Within r2SCAN+rVV10, the ligand transfer F* + HCl → Cl* + HF, which hands Cl to a top Hf atom (originally bonded to 5 F and 1 O) on am-HfO2 with 6.7 F per nm² of surface (1.19 nm^2 surface supercell) (remark: one patch of a glass that a learned potential made; the surface is metastable, as it has a lower form) is found to have a Bader atomic charge of the reacting hafnium atom in the transition-state structure of 2.81 e, a Bader atomic charge of the reacting fluorine atom in the transition-state structure of -0.72 e, a Bader atomic charge of the reacting hydrogen atom in the transition-state structure of 0.51 e and a Bader atomic charge of the reacting chlorine atom in the transition-state structure of -0.51 e.